uncharged aqueous species [RuO₄], T-4 geometry, singlet spin state | B3LYP-D4/C-PCM with no outer waters | Ru–oxo bond length: 1.680 Å